Relaxed structures from a DFT study of interstitial Be at the Ga core of the 30° Shockley partial in GaAs (F-43m)

They can include metastable forms and reference structures, such as a clean host or a free molecule. Learned potentials proposed many of the starting structures, and made any amorphous part.

The defect in the perfect supercell (As288BeGa288, charge +1, net moment 1 μB), relaxed in r2SCAN:
577
Lattice="20.8284 -19.6372 0 20.8284 19.6372 0 0 0 16.0337" pbc="T T T"
As 20.824 -17.187 -0.001
Ga 23.143 -16.368 -0.002
As 16.199 -13.913 0.002
As 23.141 -13.914 0
Ga 18.514 -13.095 0.001
Ga 25.457 -13.096 0
As 11.57 -10.637 0.003
As 18.513 -10.642 0.001
As 25.456 -10.641 0.001
Ga 13.885 -9.821 0.002
Ga 20.828 -9.823 0.001
Ga 27.77 -9.824 0.001
As 13.885 -7.367 0.001
As 20.827 -7.369 0.002
As 27.77 -7.368 0.002
Ga 23.14 -6.551 0.002
Ga 9.258 -6.548 0.001
Ga 16.2 -6.55 0.001
Ga 30.08 -6.547 0.01
As 9.258 -4.094 0
As 16.199 -4.096 0.001
As 23.137 -4.096 0.004
As 30.056 -4.093 0.027
As 37.033 -4.099 0.022
Ga 4.633 -3.276 -0.001
Ga 11.572 -3.277 0.001
Ga 18.512 -3.277 0.002
Ga 25.448 -3.276 0.008
As 11.571 -0.822 0
As 18.512 -0.823 0.002
As 25.44 -0.821 0.014
As 32.375 -0.806 0.04
Ga 6.944 -0.003 -0.001
Ga 13.885 -0.005 0.001
Ga 20.825 -0.004 0.005
Ga 27.745 0.004 0.031
As 20.825 2.45 0.004
As 6.943 2.452 0
As 13.884 2.45 0.001
As 27.761 2.457 0.015
As 34.701 2.476 0.026
Ga 9.258 3.27 0
Ga 16.198 3.267 0.001
Ga 23.138 3.269 0.007
Ga 30.068 3.289 0.03
Ga 37.024 3.272 0.01
As 9.257 5.726 0
As 16.199 5.723 -0.001
As 23.141 5.723 0.004
As 30.078 5.737 0.013
Ga 11.571 6.542 -0.001
Ga 18.514 6.537 0.001
Ga 25.453 6.544 0.006
Ga 32.395 6.548 0.007
As 11.57 9.001 0
As 18.516 8.993 -0.001
As 25.456 8.997 0.002
Ga 20.831 9.811 -0.001
Ga 27.77 9.816 0.003
As 27.772 12.27 0.001
Ga 23.147 13.086 -0.002
Ga 32.351 -3.256 0.072
Ga 34.677 0.033 0.072
Ga 19.673 -16.365 2.005
As 19.671 -13.912 2.005
As 26.613 -13.914 2.004
Ga 15.041 -13.092 2.007
Ga 21.986 -13.095 2.005
As 15.042 -10.639 2.006
As 21.985 -10.641 2.005
As 28.926 -10.641 2.005
Ga 10.412 -9.818 2.008
Ga 17.357 -9.822 2.006
Ga 24.299 -9.823 2.005
As 10.414 -7.365 2.005
As 17.356 -7.368 2.006
As 24.298 -7.369 2.006
As 31.238 -7.368 2.008
Ga 19.67 -6.55 2.006
Ga 12.729 -6.548 2.005
Ga 26.61 -6.55 2.008
Ga 33.548 -6.549 2.004
As 5.788 -4.095 2.003
As 12.729 -4.095 2.005
As 19.668 -4.096 2.007
As 26.598 -4.095 2.016
As 33.549 -4.094 2.03
Ga 8.102 -3.276 2.004
Ga 15.042 -3.277 2.006
Ga 21.98 -3.277 2.009
Ga 28.902 -3.268 2.029
Ga 35.855 -3.265 2.019
As 1.151 -0.822 1.994
As 8.101 -0.822 2.003
As 15.042 -0.823 2.006
As 21.977 -0.823 2.012
As 28.911 -0.815 2.029
As 35.867 -0.816 2.03
Ga 3.469 -0.003 1.998
Ga 10.415 -0.004 2.004
Ga 17.356 -0.005 2.007
Ga 24.287 -0.002 2.018
Ga 31.218 0.013 2.04
Ga 38.182 0.004 2.004
As 17.355 2.449 2.005
As 3.47 2.451 2.002
As 10.414 2.451 2.004
As 24.293 2.452 2.013
As 31.23 2.464 2.028
As 38.184 2.454 2.008
Ga 5.786 3.269 2.003
Ga 12.728 3.268 2.004
Ga 19.669 3.267 2.008
Ga 26.604 3.275 2.018
Ga 33.539 3.29 2.028
As 12.727 5.725 2.003
As 19.671 5.722 2.005
As 26.61 5.728 2.012
As 33.551 5.738 2.015
Ga 8.099 6.54 2.005
Ga 15.04 6.544 1.999
Ga 21.984 6.54 2.007
Ga 28.921 6.552 2.017
As 15.04 9.003 1.995
As 21.987 8.995 2.004
As 28.926 9.003 2.01
Ga 10.411 9.812 2.006
Ga 17.357 9.811 2
Ga 24.3 9.814 2.006
As 17.359 12.267 1.999
As 24.302 12.269 2.003
Ga 19.675 13.085 1.998
Ga 26.616 13.088 2.005
As 19.674 15.54 1.998
Ga 21.989 16.361 1.999
As 20.83 -17.185 4.007
Ga 23.145 -16.367 4.008
As 16.199 -13.91 4.01
As 23.143 -13.913 4.009
Ga 18.515 -13.093 4.009
Ga 25.457 -13.095 4.009
As 11.569 -10.633 4.014
As 18.514 -10.64 4.01
As 25.456 -10.641 4.009
Ga 13.885 -9.82 4.011
Ga 20.828 -9.822 4.01
Ga 27.769 -9.824 4.01
As 13.885 -7.367 4.01
As 20.827 -7.368 4.01
As 27.768 -7.369 4.011
Ga 23.14 -6.55 4.011
Ga 9.258 -6.548 4.01
Ga 16.2 -6.549 4.01
Ga 30.078 -6.549 4.012
As 9.258 -4.094 4.008
As 16.198 -4.095 4.01
As 23.134 -4.096 4.015
As 30.077 -4.093 4.018
As 37.032 -4.098 4.004
Ga 4.631 -3.276 4.006
Ga 11.572 -3.276 4.009
Ga 18.512 -3.277 4.011
Ga 25.443 -3.275 4.019
Ga 32.387 -3.269 4.024
As 4.628 -0.822 4.002
As 11.571 -0.822 4.008
As 18.511 -0.823 4.013
As 25.447 -0.821 4.021
As 32.391 -0.816 4.028
As 39.347 -0.822 3.997
Ga 0.005 -0.001 4.002
Ga 6.943 -0.004 4.005
Ga 13.885 -0.004 4.009
Ga 20.824 -0.005 4.016
Ga 27.755 0.004 4.03
Ga 34.702 0.005 4.023
As 20.825 2.449 4.013
As 6.942 2.451 4.007
As 13.884 2.451 4.008
As 27.762 2.456 4.023
As 34.71 2.457 4.018
Ga 9.257 3.268 4.008
Ga 16.198 3.268 4.008
Ga 23.138 3.269 4.017
Ga 30.072 3.28 4.03
Ga 37.025 3.275 4.012
As 9.256 5.723 4.008
As 16.198 5.724 4.003
As 23.141 5.723 4.013
As 30.08 5.731 4.021
Ga 11.57 6.539 4.008
Ga 18.512 6.539 4.008
Ga 25.453 6.544 4.016
Ga 32.393 6.554 4.018
As 11.57 8.994 4.007
As 18.514 8.995 4.004
As 25.457 8.997 4.012
Ga 13.884 9.809 4.003
Ga 20.829 9.812 4.006
Ga 27.77 9.817 4.015
As 13.887 12.264 3.997
As 20.831 12.268 4.002
As 27.772 12.27 4.01
Ga 16.2 13.084 4.002
Ga 23.145 13.087 4.005
As 23.144 15.542 4.003
Ga 18.518 16.361 4.001
Ga 19.675 -16.365 6.011
As 19.672 -13.912 6.013
As 26.614 -13.914 6.013
Ga 15.041 -13.09 6.014
Ga 21.987 -13.094 6.013
As 15.042 -10.638 6.015
As 21.985 -10.64 6.014
As 28.927 -10.642 6.013
Ga 10.412 -9.818 6.018
Ga 17.357 -9.821 6.014
Ga 24.299 -9.823 6.013
As 10.414 -7.365 6.015
As 17.357 -7.367 6.014
As 24.297 -7.368 6.015
As 31.241 -7.371 6.011
Ga 26.609 -6.55 6.014
Ga 33.555 -6.559 6
Ga 12.728 -6.549 6.014
Ga 19.67 -6.549 6.015
As 5.788 -4.094 6.009
As 12.728 -4.095 6.014
As 19.668 -4.095 6.017
As 26.606 -4.095 6.019
As 33.563 -4.103 6.002
Ga 8.102 -3.276 6.011
Ga 15.042 -3.277 6.014
Ga 21.98 -3.276 6.019
Ga 28.916 -3.275 6.019
Ga 35.875 -3.28 6.008
As 1.165 -0.823 6.003
As 8.099 -0.822 6.011
As 15.04 -0.823 6.014
As 21.984 -0.822 6.021
As 28.922 -0.821 6.029
As 35.88 -0.825 6.002
Ga 3.478 -0.003 6.008
Ga 10.414 -0.005 6.012
Ga 17.353 -0.004 6.015
Ga 24.297 -0.002 6.027
Ga 31.23 0.005 6.024
Ga 38.193 0.001 5.999
As 10.413 2.45 6.013
As 3.473 2.451 6.011
As 17.354 2.45 6.013
As 24.295 2.452 6.023
As 31.239 2.455 6.029
As 38.188 2.453 6.01
Ga 5.787 3.269 6.012
Ga 12.727 3.267 6.013
Ga 19.668 3.267 6.015
Ga 26.607 3.273 6.026
Ga 33.551 3.28 6.019
As 12.727 5.721 6.012
As 19.67 5.721 6.011
As 26.611 5.726 6.022
As 33.554 5.731 6.018
Ga 8.099 6.54 6.013
Ga 15.042 6.535 6.009
Ga 21.983 6.54 6.015
Ga 28.924 6.543 6.026
As 15.045 8.989 6.004
As 21.986 8.995 6.01
As 28.927 8.997 6.02
Ga 10.412 9.81 6.011
Ga 17.358 9.81 6.008
Ga 24.299 9.815 6.014
As 17.36 12.267 6.003
As 24.302 12.269 6.009
Ga 19.675 13.085 6.005
Ga 26.616 13.089 6.013
As 19.675 15.54 6.003
Ga 21.99 16.36 6.007
As 20.831 -17.185 8.014
Ga 23.147 -16.366 8.015
As 16.201 -13.91 8.017
As 23.143 -13.913 8.017
Ga 18.516 -13.092 8.016
Ga 25.458 -13.096 8.017
As 11.57 -10.639 8.021
As 18.515 -10.639 8.018
As 25.456 -10.641 8.018
Ga 13.885 -9.821 8.019
Ga 20.829 -9.821 8.018
Ga 27.769 -9.825 8.016
As 13.885 -7.368 8.019
As 20.828 -7.368 8.019
As 27.768 -7.37 8.017
Ga 30.08 -6.555 8.012
Ga 9.257 -6.547 8.019
Ga 16.199 -6.55 8.019
Ga 23.141 -6.549 8.019
As 9.257 -4.094 8.017
As 16.198 -4.096 8.019
As 23.14 -4.095 8.022
As 30.079 -4.099 8.018
As 37.03 -4.097 8.015
Ga 4.635 -3.276 8.013
Ga 11.571 -3.277 8.018
Ga 18.511 -3.277 8.02
Ga 25.451 -3.275 8.023
Ga 32.39 -3.292 7.986
As 4.631 -0.821 8.014
As 11.569 -0.822 8.017
As 18.511 -0.822 8.02
As 25.461 -0.821 8.032
As 32.421 -0.838 8.007
As 39.361 -0.826 7.993
Ga 0.016 -0.001 8.006
Ga 6.945 -0.003 8.016
Ga 13.883 -0.005 8.018
Ga 20.824 -0.004 8.023
Ga 27.775 0 8.036
Ga 34.725 0.01 7.986
As 13.883 2.45 8.018
As 6.942 2.451 8.017
As 20.824 2.45 8.021
As 27.768 2.452 8.031
As 34.716 2.458 8.018
Ga 9.257 3.267 8.017
Ga 16.197 3.266 8.018
Ga 23.136 3.271 8.024
Ga 30.082 3.263 8.036
Ga 37.032 3.276 8.012
As 9.256 5.722 8.017
As 16.198 5.721 8.015
As 23.139 5.724 8.021
As 30.085 5.719 8.031
Ga 11.57 6.537 8.016
Ga 18.513 6.535 8.015
Ga 25.452 6.545 8.023
Ga 32.396 6.546 8.022
As 11.571 8.993 8.014
As 18.517 8.989 8.009
As 25.455 8.998 8.019
Ga 13.888 9.799 8.007
Ga 20.83 9.81 8.014
Ga 27.769 9.817 8.021
As 13.895 12.253 7.993
As 20.835 12.265 8.007
As 27.771 12.271 8.018
Ga 16.205 13.084 8.005
Ga 23.148 13.086 8.013
As 23.151 15.541 8.008
Ga 18.52 16.356 8.005
Ga 19.679 -16.363 10.018
As 19.673 -13.911 10.021
As 26.613 -13.914 10.021
Ga 15.043 -13.093 10.021
Ga 21.988 -13.093 10.021
As 15.042 -10.641 10.023
As 21.986 -10.64 10.022
As 28.926 -10.643 10.021
Ga 10.412 -9.82 10.024
Ga 17.357 -9.822 10.022
Ga 24.3 -9.822 10.022
As 10.414 -7.367 10.023
As 17.356 -7.369 10.023
As 24.299 -7.367 10.023
As 31.238 -7.374 10.016
Ga 26.612 -6.551 10.021
Ga 33.556 -6.584 9.985
Ga 12.728 -6.549 10.023
Ga 19.67 -6.55 10.023
As 5.787 -4.094 10.02
As 12.727 -4.095 10.022
As 19.669 -4.096 10.024
As 26.61 -4.095 10.027
As 33.568 -4.13 9.967
Ga 8.101 -3.276 10.021
Ga 15.041 -3.277 10.023
Ga 21.982 -3.277 10.025
Ga 28.921 -3.277 10.018
Ga 35.87 -3.276 10.023
As 1.163 -0.823 10.014
As 8.1 -0.821 10.021
As 15.041 -0.823 10.023
As 21.982 -0.822 10.026
As 28.943 -0.824 10.049
As 35.907 -0.821 9.967
Ga 3.477 -0.002 10.018
Ga 10.414 -0.004 10.022
Ga 17.354 -0.005 10.024
Ga 24.294 -0.002 10.029
Ga 31.262 -0.019 9.992
Ga 38.218 0.008 9.985
As 17.354 2.45 10.023
As 31.249 2.437 10.048
As 3.471 2.451 10.021
As 10.413 2.451 10.022
As 24.295 2.452 10.028
As 38.19 2.457 10.016
Ga 5.787 3.269 10.021
Ga 12.727 3.267 10.022
Ga 19.668 3.268 10.024
Ga 26.606 3.273 10.031
Ga 33.554 3.276 10.018
As 12.727 5.723 10.021
As 19.669 5.722 10.022
As 26.61 5.726 10.027
As 33.556 5.726 10.027
Ga 8.099 6.539 10.021
Ga 15.042 6.535 10.02
Ga 21.982 6.541 10.024
Ga 28.923 6.545 10.028
As 15.045 8.992 10.015
As 21.985 8.995 10.02
As 28.927 8.998 10.025
Ga 10.411 9.806 10.018
Ga 17.362 9.799 10.012
Ga 24.299 9.815 10.023
As 17.372 12.253 9.999
As 24.301 12.27 10.019
Ga 19.684 13.078 10.011
Ga 26.615 13.089 10.021
As 19.691 15.534 9.998
Ga 22.002 16.36 10.012
Ga 32.371 -3.349 11.926
Ga 34.773 0.047 11.927
As 20.827 -17.187 12.024
Ga 23.145 -16.367 12.025
As 16.199 -13.912 12.027
As 23.142 -13.914 12.026
Ga 18.515 -13.095 12.025
Ga 25.458 -13.095 12.026
As 11.57 -10.64 12.028
As 18.514 -10.641 12.027
As 25.457 -10.641 12.027
Ga 13.885 -9.822 12.027
Ga 20.828 -9.823 12.027
Ga 27.771 -9.824 12.026
As 13.885 -7.368 12.027
As 20.828 -7.369 12.027
As 27.769 -7.368 12.027
Ga 16.199 -6.55 12.027
Ga 23.141 -6.55 12.028
Ga 30.083 -6.559 12.021
Ga 9.257 -6.548 12.027
As 9.257 -4.095 12.025
As 16.198 -4.096 12.027
As 23.14 -4.095 12.029
As 30.058 -4.098 12.04
As 37.077 -4.13 11.983
Ga 4.633 -3.276 12.024
Ga 11.571 -3.277 12.026
Ga 18.512 -3.277 12.028
Ga 25.452 -3.275 12.031
As 4.629 -0.821 12.024
As 11.571 -0.822 12.026
As 18.512 -0.823 12.028
As 25.453 -0.821 12.032
As 39.353 -0.839 11.989
Ga 0.013 -0.001 12.019
Ga 6.944 -0.003 12.025
Ga 13.884 -0.005 12.027
Ga 20.824 -0.004 12.03
Ga 27.762 0.004 12.042
As 20.825 2.45 12.029
As 6.943 2.452 12.025
As 13.884 2.45 12.026
As 27.764 2.455 12.037
As 34.707 2.476 12.039
Ga 9.257 3.269 12.026
Ga 16.198 3.267 12.027
Ga 23.137 3.27 12.031
Ga 30.074 3.273 12.041
Ga 37.036 3.274 12.021
As 9.257 5.725 12.026
As 16.198 5.723 12.025
As 23.14 5.724 12.028
As 30.082 5.725 12.032
Ga 11.571 6.54 12.026
Ga 18.513 6.537 12.026
Ga 25.453 6.544 12.031
Ga 32.396 6.545 12.03
As 11.571 8.998 12.024
As 18.515 8.993 12.022
As 25.456 8.997 12.027
Ga 13.887 9.802 12.02
Ga 20.83 9.811 12.024
Ga 27.77 9.816 12.028
As 13.905 12.266 11.99
As 20.833 12.266 12.02
As 27.771 12.27 12.026
Ga 16.23 13.053 12.005
Ga 23.147 13.087 12.023
As 23.147 15.542 12.021
Ga 18.557 16.343 12.005
As 32.395 -0.819 12.121
Be 34.087 -2.015 13.115
Ga 19.666 -16.378 14.029
As 19.665 -13.922 14.03
As 26.617 -13.91 14.03
Ga 15.042 -13.093 14.033
Ga 21.982 -13.1 14.03
As 15.042 -10.64 14.031
As 21.983 -10.645 14.031
As 28.934 -10.632 14.03
Ga 10.412 -9.82 14.032
Ga 17.357 -9.822 14.031
Ga 24.297 -9.825 14.031
As 10.414 -7.367 14.031
As 17.356 -7.369 14.031
As 24.298 -7.37 14.032
As 31.25 -7.344 14.031
Ga 19.67 -6.55 14.031
Ga 26.61 -6.551 14.033
Ga 33.58 -6.568 13.985
Ga 12.728 -6.549 14.031
As 5.788 -4.095 14.028
As 12.728 -4.095 14.03
As 19.669 -4.096 14.032
As 26.608 -4.095 14.035
Ga 8.102 -3.276 14.03
Ga 15.042 -3.277 14.031
Ga 21.982 -3.277 14.033
Ga 35.974 -3.349 13.996
As 1.157 -0.823 14.026
As 8.1 -0.822 14.029
As 15.041 -0.823 14.031
As 21.982 -0.823 14.034
Ga 3.475 -0.001 14.028
Ga 10.415 -0.004 14.03
Ga 17.355 -0.005 14.032
Ga 24.294 -0.002 14.038
Ga 38.212 -0.019 13.985
As 17.355 2.45 14.031
As 38.166 2.435 14.03
As 3.473 2.453 14.029
As 10.414 2.451 14.03
As 24.295 2.452 14.036
Ga 5.788 3.272 14.03
Ga 12.728 3.268 14.03
Ga 19.668 3.267 14.033
Ga 26.606 3.273 14.042
As 12.727 5.724 14.03
As 19.67 5.722 14.031
As 26.61 5.726 14.036
As 33.554 5.728 14.035
Ga 8.104 6.547 14.03
Ga 15.041 6.539 14.029
Ga 21.984 6.54 14.033
Ga 28.923 6.545 14.037
As 15.043 8.997 14.027
As 21.986 8.995 14.029
As 28.927 8.998 14.033
Ga 10.422 9.824 14.029
Ga 17.36 9.805 14.028
Ga 24.3 9.815 14.031
As 17.365 12.262 14.026
As 24.302 12.269 14.028
Ga 19.681 13.081 14.025
Ga 26.616 13.088 14.03
As 19.681 15.537 14.026
Ga 21.996 16.36 14.027
As 33.529 -4.027 14.077
Ga 28.913 -3.265 14.058
As 28.896 -0.815 14.058
As 35.798 -0.818 14.077
Ga 31.188 0.034 14.101
As 31.224 2.477 14.058
Ga 33.539 3.278 14.058
As 4.629 -0.822 16.031
As 39.32 -0.826 16.022
Ga 41.649 -0.002 16.023
Ga 13.881 9.822 16.023
As 13.881 12.292 16.022
As 20.833 12.266 16.031
Ga 16.205 13.077 16.027
As 23.147 15.541 16.032
Ga 18.526 16.358 16.026
